DFT results

Al2EuGePt (I4mm) by r2SCAN → Drude plasma frequency 3.46 eV, √⟨v_F²⟩ 4.28 ×10⁵ m/s, ρ·λ 18.8 ×10⁻¹⁶ Ω m², ħω_p,min 3.36 eV, maximum Drude plasma frequency 3.52 eV, resistivity × MFP along the best axis 18.1 ×10⁻¹⁶ Ω m²